Simulation summary

| Formula | Symmetry | Theory | Magnetic moment per atom [μ_B/atom] |
|---|---|---|---|
| chalcopyrite silver thiogallate | I-42d, No. 122 | HSE06+D3 | 0.00 |